First-principles data

RPBE + transition-state theory with a kT/h prefactor run on Si dangling bond (three O back bonds) near the SiO2/Si(001) interface (model 3), 3.6 Å into the amorphous SiO2 from interface 2, total charge 0, reaction: Si-H + NH3 → Si-NH2 + H2 (remark: one path at one site in one model; the products have a lower arrangement; not checked against measurements) finished: zero-point-corrected log10 of the reverse reaction rate in s⁻¹ at 125 °C = -6.4, zero-point-corrected log10 of the reverse reaction rate in s⁻¹ at 400 °C = 1.7